Calculations on WMoN (#74) with SevenNet-l3i5 (machine-learned potential) yield an E$_f$ of -0.2 eV/atom.

With rMS-RPBEl, we obtain for LiZrRhPb (F-43m) an E$_f$ of -0.6 eV/atom.

With DFT-r2SCAN, we obtain for SrZrAs$_2$O$_8$ (#12) an E$_f$ of -2.4 eV/atom.

With DFT-r2SCAN, we obtain for CuAlSe2 (P42/m) an E$_f$ of -0.6 eV/atom.

Calculations on Na$_4$Ca$_4$AsP$_3$ (#215) with DFT-PBEsol yield an E$_f$ of -0.8 eV/atom.

With DFT (LDA), we obtain for HfTiTaSn (#99) (remark: doubtful: it includes the strain energy of another functional's geometry) an E$_f$ of -0.3 eV/atom.

Calculations on Mg2RuH6 (Fm-3m) with optB88-vdW yield an E$_f$ of -0.4 eV/atom.

With DFT (LDA), we obtain for BaY$_2$Ag$_3$ (#123) (remark: doubtful: it includes the strain energy of another functional's geometry) an E$_f$ of -0.3 eV/atom.

With PET-OMat-S (machine-learned potential), we obtain for TiWInC (#186) an E$_f$ of -0.4 eV/atom.

Calculations on BiGa$_3$Te$_6$ (#160) with rVV10 yield an E$_f$ of -0.2 eV/atom.

With DFT-PBEsol, we obtain for SrTiPt$_2$Al (#119) an E$_f$ of -0.8 eV/atom.

With DFT-r2SCAN, we obtain for Y$_2$TaNbSe$_8$ (#5) an E$_f$ of -1.3 eV/atom.